DFT results

crystal & symmetry & system & functional & remark & net spin moment of the cell [μB] & largest spin moment on one atom [μB] \\
\hline
zinc gallate & #141 & Mn incorporated on the Zn sublattice, site fraction 1/4 & DFT-PBE & - & 5 & 4.275 \\
Pd2KO3 & #166 & neutral K-site vacancy, supercell of 24 atoms & PW91 & doubtful: the moment doesn't fit the electron count, so bands are partly filled on this k-mesh & 0.500 & 0.071 \\